Computed values

compound; symmetry; functional; net magnetic moment μ [Bohr magnetons per atom]
LaFe2SbAs; Cmcm; PBEsol+SOC; 0.7
barium ruthenium lead oxide (BaRuPb2O6); No. 148; OFR2; 0.2